Al(N(CH3)2)2Cl adsorbed on Al/Ni-terminated NiAl(110) by detailed balance with unit sticking on r2SCAN+rVV10//rev-vdW-DF2 (remark: the same calculation in rev-vdW-DF2 missed its lab check on binding energies) -> base-10 logarithm of the desorption rate constant in s⁻¹ at 200 °C -9.9, base-10 logarithm of the desorption rate constant in s⁻¹ at 300 °C -4.7, base-10 logarithm of the desorption rate constant in s⁻¹ at 400 °C -1.2
isolated neutral Ne–Se atom pair, lowest electronic state found, relative to the separated-atom limit by scalar-relativistic r2SCAN (remark: not checked against measurements) -> two-body interaction energy at 0.15 Å separation 11265.6 eV, two-body interaction energy at 0.2 Å separation 6530.0 eV, two-body interaction energy at 0.25 Å separation 4167.4 eV, two-body interaction energy at 0.3 Å separation 2738.0 eV, two-body interaction energy at 0.35 Å separation 1858.8 eV, two-body interaction energy at 0.4 Å separation 1301.7 eV